DFT results

[MS2] BaAg2SnSe3Te (space group P1), -3% biaxial strain in the (001) plane, other dimensions held: theoretical smallest direct gap = 0.262 eV